Calculated properties

compound; symmetry; case; method; remark; result
Ru₃PtRh₂; P3m1, trigonal; ε_biax = -3% in the (0001) plane; GGA-PBEsol; doubtful: it includes the strain energy of another functional's geometry; E(ε) − E(0) 71.54 meV per atom
ordered Sn₀.₂Si₀.₈C; R3m, rhombohedral; ε_biax = +4.5% in the (0001) plane; GFN1-xTB (tight binding); -; "E(ε) − E(0) 65.57 meV per atom; mean in-plane stress σ_∥ (positive = tensile) 18.40 GPa"
MgZnO2; R-3m; -2% biaxial strain in the (0001) plane; CHGNet 0.3.0 (machine-learned potential); -; "E(ε) − E(0) 7.185 meV per atom; mean in-plane stress σ_∥ (positive = tensile) -5.988 GPa"
Cd₃S₂Se; P2/m, monoclinic; ε_biax = -2.4% in the (001) plane; PET-MAD-S 1.6 (machine-learned potential); -; "E(ε) − E(0) 9.988 meV per atom; mean in-plane stress σ_∥ (positive = tensile) -3.254 GPa"
CoNiSi4; R-3m; -0.5% uniaxial strain along [1-100]; SevenNet-0 (machine-learned potential); -; "E(ε) − E(0) 0.052 meV per atom; σ (uniaxial, tension positive) -0.267 GPa"
Ga4SeS3; -; sheet, +0.8% uniaxial strain in its plane, at right angles to a shortest lattice vector; GGA-PBEsol; -; "E(ε) − E(0) 0.349 meV per atom; uniaxial stress as force per unit width (positive for tension) 0.592 N/m"
Cr₂GaC MAX phase; P6₃/mmc, hexagonal; uniaxially strained by +3% along [11̄00], zero transverse strain; GGA-PBEsol; doubtful; E(ε) − E(0) 9.410 meV per atom
Nb₃WO₈; C2/m, monoclinic; ε_biax = -1.5% in the (001) plane; PET-OMat-S (machine-learned potential); -; "E(ε) − E(0) 3.679 meV per atom; mean in-plane stress σ_∥ (positive = tensile) -3.160 GPa"